[GGA-PBEsol] trigonal InAl5As3Sb3 in P3m1, (11-20) biaxial strain, ε = -1%: volume = 26.5 Å³ per atom
[TPSS] trigonal ordered Na0.5Rb0.5TaS2 in P-3m1 (remark: doubtful): mean electron effective mass = 0.89 electron masses
[r²SCAN] tetragonal sodium indium chloride (NaInCl4) in I-4: lowest optical phonon at the zone centre (negative if imaginary) = 35.68 cm⁻¹
[WC] tetragonal gallium aluminum phosphide (Ga2AlP3) in I-4m2, (001) biaxial strain, ε = +0.75%: volume = 20.7 Å³ per atom
[r²SCAN] ScRuCo2C in P4/mmm, -2% biaxial strain in the (001) plane: strain normal to the (001) plane = 0.985 %
[LDA] orthorhombic ordered Ba0.5Sr0.5Cu2 in Immm (remark: doubtful: it includes the strain energy of another functional's geometry): formation energy = 0.03 eV per atom
[GGA-PBEsol] PbSi3CGe3 in Amm2, on the lattice of SnSi3CGe3: density of states within about 0.2 eV of the Fermi level = 0.272 states/eV per atom
[SOGGA] HfMoGe in Pnma, +1% biaxial strain in the (010) plane: calculated band gap = 0.00 eV